Simulation summary

Calculations on O trapped at a vacancy of Pd in Pd2Si [P-62m] (energetically most favorable Pd site) with r²SCAN+rVV10 on rescaled r²SCAN geometries (remark: not checked against measurements; the whole cell distorts, so it may depend much on the cell's size) yield a log10 of the vacancies per host atom needed to trap half of the O (100 °C) of -16.0, a log10 of the vacancies per host atom needed to trap half of the O (400 °C) of -8.8 and a log10 of the vacancies per host atom needed to trap half of the O (800 °C) of -5.4.